DFT results

AuSb3O6 (P2/m), at 15 GPa
functional: TASK
remark: doubtful
mean electron mass: 2.05 m_e